Simulation summary

Calculations on Sr$_{2}$Rh$_{3}$ZnSb$_{4}$ [P$\bar{4}$m2] with r2SCAN yield a density of states at the Fermi level with spin-orbit coupling of 0.44 per eV per atom.